Calculated properties

With rev-vdW-DF2, we obtain for the splitting of surface-bound NH₃ into surface-bound NH₂ and H on the molybdenum (110) surface already carrying 1.7 cyclopentadienyl ligands per square nanometer (simulation cell of 1.75 nm² in the surface plane) (remark: this method missed its lab check on clean surfaces' barriers; any barrier to entering the layer is left out) an apparent activation barrier, referenced to the gas-phase reactant of -0.16 eV.

Calculations on the reaction Ru(acac)3* → Ru(acac)2* + acac* on Ru(0001) precovered with 3.8 NH per nm² (1.59 nm² cell, acac: acetylacetonate) with r2SCAN+rVV10//rev-vdW-DF2 (remark: the same calculation in rev-vdW-DF2 missed its lab check on clean surfaces' barriers; the barrier may be too high, as the path starts above the reactants' lowest state; any barrier to entering the layer is left out; DFT didn't follow the whole path) yield an apparent activation barrier, referenced to the gas-phase reactant of -2.16 eV.